Within LDA (VWN), NbN (Fm-3m) (on the lattice of HfN) is found to have an average Fermi velocity of 7.952 10⁵ m/s.
Within DFT (PBEsol), Hf₂Ir₂Co₂GaAl (P4̄m2) (-0.8% biaxial strain in the (001) plane) is found to have a perpendicular strain ε⊥ along the (001) normal of 1.051 %.
Within rVV10, C₁₄H₂₂CuN₄ (P1̄) (at 0.5 GPa) (remark: doubtful: the cell isn't fully relaxed; without LO-TO splitting) is found to have a highest Γ-point phonon frequency of 3408 cm-1.
Within r2SCAN meta-GGA, Y4Co2Sn5 (C2/m) (+0.5% biaxial strain in the (010) plane) is found to have a lattice parameter a of 13.88 angstrom, a unit cell dimension b of 4.407 angstrom, a c of 10.63 angstrom, a calculated density of 6.909 g cm⁻³, an average distance from each atom to its closest neighbor of 2.753 angstrom and a shortest center-to-vertex distance in the Y coordination polyhedron of 3.040 angstrom.